Computed values

When Y-doped m-Hf$_{0.5}$Zr$_{0.5}$O$_{2}$ (P21/c), 12.5 cat% Y, with 3.12% compensating O vacancies (stress-free, one quasi-random Hf14Zr14Y4O62 cell) is calculated with r2SCAN+rVV10 (remark: not checked against measurements), the mean optical dielectric constant is 4.58.

We ran DFT-r2SCAN on polar orthorhombic (Pca21) HfO2 with Lu on 6.25% of the cation sites and compensating vacancies on 1.56% of the O sites (stress-free, one quasi-random Hf30Lu2O63 cell) (remark: not checked against measurements) and found that its mean optical dielectric constant is 4.65.

We ran DFT-PBEsol on P42/nmc tetragonal ZrO$_{2}$, Mn on 9.38% of cation sites, compensating O vacancies on 4.69% of O sites (stress-free, one quasi-random Zr29Mn3O61 cell) (remark: not checked against measurements; an electronic state is unsure) and found that its mean optical dielectric constant is 5.62.

When P42/nmc tetragonal ZrO$_{2}$, Sr on 3.12% of cation sites, compensating O vacancies on 1.56% of O sites (clamped to the polar phase's (111) plane at -1% biaxial strain, in its own lowest orientation, one quasi-random Zr31SrO63 cell) is calculated with DFT-PBEsol (remark: not checked against measurements), the mean optical dielectric constant is 5.51.

When Pca2₁ Hf$_{0.5}$Zr$_{0.5}$O$_{2}$ with In on 6.25% and Ta on 6.25% of the cation sites (stress-free, one quasi-random Hf14Zr14In2Ta2O64 cell) is calculated with DFT-HSE06 (remark: not checked against measurements), the mean optical dielectric constant is 4.57.

We ran r2SCAN+rVV10 on Pca2₁ ZrO$_{2}$ with 9.38% Be on cation sites, compensated by vacancies on 4.69% of O sites (stress-free, one quasi-random Zr29Be3O61 cell) (remark: not checked against measurements; a more distorted form of the stress-free polar phase is lower) and found that its mean optical dielectric constant is 4.78.

When tetragonal (P42/nmc) ZrO$_{2}$ with Ce on 12.5% of the cation sites, the dopants occupying adjacent cation planes in turn, normal to the b axis of the polar phase (stress-free, Zr28Ce4O64 cell) is calculated with DFT-PBEsol (remark: not checked against measurements), the mean optical dielectric constant is 5.89.

We ran r2SCAN+rVV10 on tetragonal P42/nmc ZrO$_{2}$ with Ge substituting 6.25% of the cations (clamped to the polar phase's (111) plane at -1% biaxial strain, in its own lowest orientation, one quasi-random Zr30Ge2O64 cell) (remark: not checked against measurements) and found that its mean optical dielectric constant is 5.02.